Crystal  Symmetry  System  Theory  Remark  Result
GaRhMg2  P63/mmc, hexagonal  neutral point defect Rh_i, 32 atoms per supercell, pure elements as reference  r2SCAN  -  formation energy -1.58 eV
Sr3As2  C2/m, monoclinic  point defect Ge_As, 1 in every 14 substituted  PBEsol  doubtful: the moment doesn't fit the electron count, so bands are partly filled on this k-mesh  total magnetization of the cell 1.25 μB; highest spin moment of any atom 0.456 μB
Al2BPAs2  P3m1, trigonal  point defect Zn_Al (next to 3 As and 1 P), 1 in every 8 substituted  WC  doubtful: it includes the strain energy of another functional's geometry  substitution energy E_sub 0.74 eV
Ta4V3C7  R-3m  Mn substituting for V (site 2 of 2), 16.7% Mn  r2SCAN  -  density of electronic states g(E) within roughly 0.4 eV on either side of the Fermi level 0.422 states/eV per atom; near-E_F spin polarization -2.32 %; total magnetization of the cell 2.269 μB; highest spin moment of any atom 2.648 μB